First-principles data

Crystal	System	Theory	Remark	Result
silanol-terminated alpha-cristobalite SiO2 (101) surface, 4.9 OH nm⁻², all single silanols	etch step (*O)3SiF + F2(g) → (*O)2SiF2 + *OF (F2 breaking the Si-O back bond), periodic surface cell, 1.63 nm² in area	HSE06-D3(BJ)//r2SCAN+rVV10	not checked against measurements	adsorption energy of the reactant in the initial state, negative when bound -0.07 eV; reaction energy referenced to the separated reactants -1.11 eV
2×1-reconstructed Si(001) with rebonded SB steps, otherwise H-terminated	reaction AsCl3(g) → AsCl2* + Cl* (dissociative adsorption) at two neighbouring rebonded atoms at a step's foot (bare Si and bare Si), slab model with a 4.73 nm² lateral cell	r2SCAN+rVV10	not checked against measurements	ΔE_ads before reaction (negative if bound) -1.55 eV; energy of reaction, from isolated reactants to product -3.29 eV